Computed values

Q: What does PET-OMat-S (machine-learned potential) give for CdHg2Mg5Te8 in Pm?
A: The transverse wave speed cT in a polycrystalline solid is 1.544 km s⁻¹ and the elastic-constant Debye temperature TD is 157.4 K.

Task: estimate the r²SCAN result for Cl at the O position in CaFO in C2/m (1-in-8 replacement).
Answer: substitution energy 1.68 eV

Task: estimate the OFR2 result for Ca4MgSn3 in C2/c.
Answer: density of states N(E) averaged over approximately EF ± 0.4 eV 0.638 states/eV per atom

Task: estimate the PBEsol+DMFT result for a neutral Ba vacancy (site 1 of 2) in Ba3FeTa2O9 in P-3m1 (30-atom cell).
Answer: maximum long-time d-shell magnetic moment in the paramagnetic phase 4.734 μB and max. instantaneous d moment 4.759 μB

Q: What does r²SCAN give for the (110) face of CrO4Sc in I4_1/amd (7.2 Å thick)?
A: The surface energy per unit area is 0.79 J m⁻².

Task: estimate the OFR2 result for Te at the I position in Cs2I6Ta in Fm-3m (1-in-24 replacement).
Answer: density of states N(E) averaged over approximately EF ± 0.4 eV 0.683 states/eV per atom

Task: estimate the HSE result for Sb substituting for S (site 3 of 3) in MgCdSSe in P3m1 (1 in 9).
Answer: computed largest eigenvalue gap in the neighborhood of the Fermi level 0.809 eV, computed HOMO-LUMO gap 0.809 eV, total magnetic moment per cell 1 μB and maximum site-projected spin moment 0.329 μB

Q: What does HSE give for a neutral Ba monovacancy in BaFeP2Rh in I-4m2 (25-atom simulation cell)?
A: The density of states N(E) averaged over approximately EF ± 0.4 eV is 0.217 states/eV per atom.